Calculated properties

HSE06 ΔSCF on r2SCAN+rVV10 geometries gives a surface Hf atom (bonded to 6 O, and to I of the adsorbate; 3.2 Å below the adsorbate-free surface's top heavy atom) beside reacted HI (split into I (on Hf) and H (on O)) on amorphous HfO2 surface at a coverage of 6.7 OH per nm² (0.84 nm⁻² coverage) (remark: its lab check passed, but had no case like this; one small patch, and a learned potential made the glass; its calibration, in a metal, may not carry over; other products may be lower; less sure for a transition metal in a compound) a Hf 4f7/2 core ionization energy (relative to the vacuum level of the surface with no adsorbate, calibrated using one experimental peak) of 20.75 eV.